v2-sregTM gives V5RuGe2 in P-4m2 (-2.4% uniaxial strain along [100]) a calculated energy band gap of 0.00 eV. As measured, unstrained Nb2O5 (phase not stated) has a band gap of 3.4 eV (approximate). HSE06 predicts that R-Nb2O5 in No. 12 (+2.4% uniaxial strain along [001], other dimensions held) has a calculated energy band gap of 4.02 eV. rev-vdW-DF2 gives BaRh2Sb2 in No. 139 (on the lattice of BaRh2As2) a calculated energy band gap of 0.00 eV. HSE06 predicts that L12 TiPd3 in No. 221 (-3.6% uniaxial strain along [111]) has a calculated energy band gap of 0.00 eV.